Computed values

Formula  Space group  Case  Method  Remark  Result
Ni7Cu2  P-62m, no. 189  (10-10) face, 11.7 Å film  r2SCAN  -  DOS within ~0.2 eV of EF 0.932 states/eV per atom; near-EF spin polarization -67.16 %; max. atomic spin moment ms 0.817 Bohr magnetons
stannite Cu2CdSiTe4  I-42m  Cl substituting for Te, 1 in 16  LDA  -  computed ε(lowest unoccupied) − ε(highest occupied) 0.000 eV
LaAgAl4Ge2  R-3m  (10-10) surface, 6.1 Å film  LDA  doubtful: it includes the strain energy of another functional's geometry  E_surf 1.27 J/m2
RhPt8Pd2  C2/m, no. 12  (100) face, 6.8 Å film  MVS  -  DOS within ~0.2 eV of EF 1.378 states/eV per atom
MgCd2HgTe4  -  (11-20) film, about 9 Å thick, with Se for the outermost Te  BEEF-vdW  -  electron affinity χ 4.55 eV
GaAl4NAs4  Cm, no. 8  -  HISS  -  computed largest Eg near the Fermi energy 1.727 eV; computed ε(lowest unoccupied) − ε(highest occupied) 1.727 eV
Ta3W2Ru  P4/mmm, no. 123  (101) face, 12.1 Å film  r²SCAN+SOC  doubtful: it includes the strain energy of another functional's geometry  E_surf 3.44 J/m2
InAlTe3  Cc, no. 9  cadmium substituting for aluminum, 1 in 6  r2SCAN  -  computed largest Eg near the Fermi energy 1.004 eV; computed ε(lowest unoccupied) − ε(highest occupied) 0.074 eV
Pd13Cu3  Amm2, no. 38  neutral palladium-on-copper antisite (next to 2 Cu and 10 Pd), 32-atom cell  r2SCAN  -  DOS within ~0.4 eV of EF 1.446 states/eV per atom
YWN2  Pnma, no. 62  phosphorus substituting for nitrogen (next to 3 W and 3 Y), 1 in 16  LDA  doubtful: it includes the strain energy of another functional's geometry  ΔE_sub 3.30 eV
Bi2Pd  Fm-3m, no. 225  (110) face, 11.9 Å film  r²SCAN+SOC  -  E_surf 0.44 J/m2
GaAl2P2Sb  I-4m2  (100) surface, 4.0 Å film  WC  -  electron affinity χ 3.67 eV
U3Pd2PtIn3  P-6, no. 174  -  HSE06  -  DOS within ~0.4 eV of EF 0.451 states/eV per atom; near-EF spin polarization 11.14 %; max. atomic spin moment ms 2.061 Bohr magnetons
ZrNbTe4  P-3m1, no. 164  tantalum substituting for niobium, 1 in 4  r²SCAN+rVV10  -  ΔE_sub 0.35 eV
Sc2NbZn  P4/mmm  (110) surface, 6.5 Å film  PBEsol  -  E_vac − EF 3.64 eV
K2WO3S  P-1, no. 2  antimony substituting for sulfur, 1 in 4  PBEsol  -  ΔE_sub 3.41 eV